## amorphous SiO2 with 4.1 OH per nm², etch step (*O)3SiF + HCl(g) + NH3(g) → (*O)2SiClF + *OH + NH3(g) (HCl breaking the Si-O back bond, with NH3 as the proton's relay), at the Si that starts bonded to F at 1.58, O at 1.60, O at 1.61 and O at 1.63 Å, whose 1.63 Å bond breaks, 1.45 nm² cell
HSE06-D3(BJ)//r²SCAN+rVV10 with a CCSD(T) cluster correction results
remark: r2SCAN+rVV10 missed its lab check on barriers; a higher saddle may lie on the way; a proton is already shared or passed in the adsorbed state; one patch of a glass that a learned potential made; one site of one small amorphous model; the reference surface relaxed to a lower form; the saddle covers only a later part of the step; the surface is metastable, as it has a lower form
ΔE‡ relative to the adsorbed reactants: 1.60 eV

## (100) germanium with a 2×1 dimer reconstruction and every dimer atom singly H-terminated, etch step (*Ge)2(*GeH)GeCl + H2O(g) → (*Ge)2GeCl(OH) + *GeH2 (H2O breaking the Ge-Ge dimer bond), simulation box with 1.28 nm² in-plane area
RPBE//r²SCAN+rVV10 results
remark: r2SCAN+rVV10 missed its lab check on barriers
ΔE‡ relative to the adsorbed reactants: 1.44 eV
TS energy relative to isolated reactants: 1.44 eV
energy barrier for the reverse reaction: 0.89 eV

## β-Si3N4(0001) terminated with 6.0 NH2 and 6.0 NH groups per nm², reaction N-Zr(NEtMe)3* + N2H4 → N-Zr(NEtMe)2(NHNH2)* + HNEtMe (co-reactant's ligand exchange; following N-H* + Zr(NEtMe)4 → N-Zr(NEtMe)3* + HNEtMe; the grafted Zr is bonded to one NH and one NH2 of the surface), simulation box cross-sectional area: 1.50 nm2
rev-vdW-DF2//r²SCAN+rVV10 results
remark: r2SCAN+rVV10 missed its lab check on barriers
barrier height ΔE‡ referenced to the adsorbed reactant state: 1.18 eV
TS energy relative to isolated reactants: 0.41 eV
transition-state energy relative to the adsorbed products: 0.24 eV

## Si(110), with one H on each top Si atom, etch step (*Si)(*SiH)2SiCl + HF(g) → (*Si)(*SiH)SiClF + *SiH2 (HF breaking the Si-Si chain bond), 1.25 nm² cell
HSE06-D3(BJ)//r²SCAN+rVV10 results
remark: r2SCAN+rVV10 missed its lab check on barriers
ΔE‡ relative to the adsorbed reactants: 2.32 eV
TS energy relative to isolated reactants: 2.11 eV
energy barrier for the reverse reaction: 1.76 eV